- W monomer on Mo(110) with a quarter of the first-layer atoms replaced by Cr: transition-state theory on r²SCAN+rVV10 with PBEsol's prefactor (remark: not checked against measurements; the added element's arrangement is assumed; the prefactor is assumed, and may be tenfold off) per-path rate constant for adatom exchange with a surface atom at 25 °C 5.4e-24 s⁻¹, per-path rate constant for adatom exchange with a surface atom at 100 °C 7.4e-17 s⁻¹, per-path rate constant for adatom exchange with a surface atom at 250 °C 1e-08 s⁻¹, per-path rate constant for adatom exchange with a surface atom at 400 °C 0.00032 s⁻¹
- Cu adatom on Cu(1 ML)/Pt(111), pseudomorphic: transition-state theory on r²SCAN+rVV10 (remark: not checked against measurements; the program warned about an electronic state; the added element's arrangement is assumed; the prefactor is assumed, and may be tenfold off) per-path rate constant for adatom exchange with a surface atom at 25 °C 3e+08 s⁻¹, per-path rate constant for adatom exchange with a surface atom at 100 °C 1.8e+09 s⁻¹, per-path rate constant for adatom exchange with a surface atom at 250 °C 1.5e+10 s⁻¹, per-path rate constant for adatom exchange with a surface atom at 400 °C 4.6e+10 s⁻¹
- a single Ir adatom on Au(100): transition-state theory on r²SCAN+rVV10 (remark: this method missed its lab check on barriers; the adatom is metastable, as it's lower once it enters or rearranges the surface; functionals disagree on its spin; the prefactor is assumed, and may be tenfold off; only a scale, as the barrier is under 3 kT) per-path rate constant for adatom exchange with a surface atom at 400 °C 2.9e+11 s⁻¹
- a single Au adatom on Cu(100) under 3% of biaxial tension: transition-state theory on PBEsol with r²SCAN+rVV10's prefactor (remark: not checked against measurements; the prefactor is assumed, and may be tenfold off) per-path rate constant for adatom exchange with a surface atom at 25 °C 9.0 s⁻¹, per-path rate constant for adatom exchange with a surface atom at 100 °C 1700 s⁻¹, per-path rate constant for adatom exchange with a surface atom at 250 °C 700000 s⁻¹, per-path rate constant for adatom exchange with a surface atom at 400 °C 1.9e+07 s⁻¹